DFT results

r2SCAN run on Cu7Co (Fm-3m) (remark: not the ground state) finished: density = 9.085 g/cm³, mean distance to the nearest neighbour = 2.534 Å, lattice constant a = 7.168 Å, mean distance from the Cu site to its 12 nearest neighbours = 2.534 Å
r2SCAN run on Sn4Se3Te (Pmmm) finished: density = 6.107 g/cm³, mean distance to the nearest neighbour = 3.024 Å, lattice constant a = 4.318 Å, lattice constant b = 6.123 Å, lattice constant c = 8.631 Å, mean distance from the Sn site to its 6 nearest neighbours = 3.056 Å
PBEsol run on BaLaZn2Sn2 (P-3m1) finished: density = 6.404 g/cm³, mean distance to the nearest neighbour = 2.908 Å, lattice constant a = 4.568 Å, lattice constant c = 9.245 Å, mean distance from the La site to its 12 nearest neighbours = 3.317 Å
r2SCAN run on Ta3TiMo2 (P4/mmm, No. 123) finished: density = 12.77 g/cm³, mean distance to the nearest neighbour = 2.771 Å, lattice constant a = 3.228 Å, lattice constant c = 9.771 Å, mean distance from the Ti site to its 8 nearest neighbours = 2.870 Å
r2SCAN run on Pd3Zn (Pm-3m, No. 221) finished: density = 11.00 g/cm³, mean distance to the nearest neighbour = 2.738 Å, lattice constant a = 3.872 Å, mean distance from the Zn site to its 12 nearest neighbours = 2.738 Å
r2SCAN run on Li2InGaS4 (I-4, No. 82) finished: density = 3.170 g/cm³, mean distance to the nearest neighbour = 2.346 Å, lattice constant a = 5.640 Å, lattice constant c = 10.76 Å, mean distance from the Li site to its 4 nearest neighbours = 2.436 Å
r2SCAN run on BaZnAg2Ga (I4mm, No. 107) finished: density = 6.953 g/cm³, mean distance to the nearest neighbour = 2.813 Å, lattice constant a = 4.844 Å, lattice constant c = 9.938 Å, mean distance from Zn to its 4 nearest neighbours = 2.690 Å, mean distance from Ag to its 4 nearest neighbours = 2.688 Å
r2SCAN run on ZnTl2Se4 (I-4) finished: density = 6.601 g/cm³, mean distance to the nearest neighbour = 2.530 Å, lattice constant a = 5.791 Å, lattice constant c = 11.85 Å, mean distance from the Tl site to its 4 nearest neighbours = 2.684 Å
r2SCAN run on CdHgSnGeAs4 (I-4, No. 82) finished: density = 6.209 g/cm³, mean distance to the nearest neighbour = 2.534 Å, lattice constant a = 5.913 Å, lattice constant c = 12.30 Å, mean distance from Cd to its 4 nearest neighbours = 2.624 Å, mean distance from Hg to its 4 nearest neighbours = 2.629 Å
HSE06 run on La2CuPS5 (Ima2) finished: density = 4.712 g/cm³, mean distance to the nearest neighbour = 2.332 Å, lattice constant a = 13.00 Å, lattice constant b = 7.507 Å, lattice constant c = 7.696 Å, mean distance from the P site to its 4 nearest neighbours = 2.397 Å
r2SCAN run on MgSc2SeSTe2 (P1, No. 1) finished: density = 3.497 g/cm³, mean distance to the nearest neighbour = 2.567 Å, lattice constant a = 6.106 Å, lattice constant b = 6.240 Å, lattice constant c = 7.359 Å, mean distance from the Sc site to its 4 nearest neighbours = 2.650 Å
r2SCAN run on LuNbO4 (P21/c) finished: density = 7.211 g/cm³, mean distance to the nearest neighbour = 2.005 Å, lattice constant a = 5.805 Å, lattice constant b = 4.907 Å, lattice constant c = 5.768 Å, β of the conventional cell = 111.5 °
r2SCAN run on RbAuH2I4 (I222, No. 23) finished: density = 4.772 g/cm³, mean distance to the nearest neighbour = 2.268 Å, lattice constant a = 6.619 Å, lattice constant b = 8.858 Å, lattice constant c = 9.402 Å, mean distance from the Au site to its 4 nearest neighbours = 2.821 Å
r2SCAN run on Sc2AlHg (Fm-3m, No. 225) finished: density = 6.400 g/cm³, mean distance to the nearest neighbour = 2.991 Å, lattice constant a = 6.907 Å, mean distance from the Hg site to its 8 nearest neighbours = 2.991 Å
r2SCAN run on Ta2NbCo6Ga3 (Immm, No. 71) finished: density = 10.88 g/cm³, mean distance to the nearest neighbour = 2.558 Å, lattice constant a = 4.183 Å, lattice constant b = 5.914 Å, lattice constant c = 12.55 Å, mean distance from Ta to its 8 nearest neighbours = 2.559 Å
PBEsol run on RbCdAsBr3Cl3 (P1, No. 1) finished: density = 3.477 g/cm³, mean distance to the nearest neighbour = 2.643 Å, lattice constant a = 6.779 Å, lattice constant b = 6.779 Å, lattice constant c = 7.399 Å, mean distance from the As site to its 6 nearest neighbours = 2.575 Å